Relaxed structures from a DFT study of the aqueous cleavage of the Hf-O bond of HfF3-OHf(OH)3 (a cluster model of HfO2) by acid hydrolysis with H3O⁺; 3 further explicit waters, hydrolysis

They can include metastable forms and fragments. Learned potentials proposed many of the starting structures.

The reactants' complex (3 F, 12 H, 2 Hf and 8 O atoms, charge +1, singlet), relaxed in B3LYP-D4 in a continuum of water:
25
pbc="F F F"
O -1.232 2.298 -0.843
Hf -1.463 0.266 -0.915
O -1.956 -0.083 0.983
O -0.959 -1.819 -1.528
O 0.669 0.247 -0.82
Hf 1.987 0.816 0.8
F 2.643 -1.065 0.887
F 3.375 1.393 -0.471
F 2.912 1.52 2.396
O 0.365 0.167 2.208
O 0.942 -3.014 -0.167
O -3.03 0.117 -2.084
O 0.811 2.67 0.65
H -1.967 2.926 -0.889
H -2.683 -0.636 1.303
H -0.227 -2.313 -1.038
H 0.553 -0.513 2.874
H -1.667 -2.449 -1.737
H 0.634 3.204 1.442
H 1.582 -2.36 0.184
H 1.474 -3.649 -0.67
H -3.282 -0.157 -2.975
H 1.127 -0.228 -1.533
H -0.567 0.012 1.865
H -0.041 2.651 0.077

The products' complex (3 F, 12 H, 2 Hf and 8 O atoms, charge +1, singlet), relaxed in B3LYP-D4 in a continuum of water:
25
pbc="F F F"
O -1.608 1.093 0.058
Hf -1.599 -0.8 -0.684
O -0.357 -1.904 0.451
O -3.326 -1.029 0.81
O -0.177 -0.36 -2.078
Hf 2.619 1.166 0.634
F 3.358 2.762 -0.259
F 2.816 1.837 2.478
F 4.327 0.178 0.622
O 0.697 2.166 0.25
O 2.161 0.035 -1.188
O -2.878 -1.7 -1.912
O 1.408 -0.403 1.603
H -2.314 1.473 0.601
H -0.164 -2.847 0.352
H -3.824 -1.863 0.836
H 0.671 2.987 -0.267
H -3.208 -0.746 1.732
H 0.751 -1.033 1.148
H 2.713 -0.712 -1.468
H 1.214 -0.107 -1.58
H -3.841 -1.613 -1.936
H -0.359 0.021 -2.949
H -0.238 1.744 0.207
H 1.158 -0.345 2.539

The reactants' complex (3 F, 12 H, 2 Hf and 8 O atoms, charge +1, singlet), relaxed in B3LYP-D4 in a continuum of water:
25
pbc="F F F"
O -0.689 1.745 -0.938
Hf -1.244 -0.169 -0.57
O -1.608 0.148 1.416
O -0.572 -0.871 -2.651
O 0.829 -0.672 -0.179
Hf 2.367 0.235 1.014
F 2.81 -1.438 1.969
F 3.762 -0.035 -0.361
F 3.414 1.46 2.167
O 0.702 0.571 2.447
O -1.427 -2.435 -0.211
O -3.059 -0.267 -1.303
O 1.684 2.09 -0.019
H -1.208 2.452 -1.346
H -2.189 -0.428 1.933
H -1.155 -0.692 -3.407
H -0.257 0.416 2.124
H 0.334 -0.687 -2.948
H 1.803 2.951 0.411
H -2.312 -2.815 -0.087
H -0.848 -2.858 0.445
H -3.729 -0.646 -1.881
H 1.148 -1.469 -0.634
H 0.701 1.35 3.025
H 0.744 2.066 -0.414
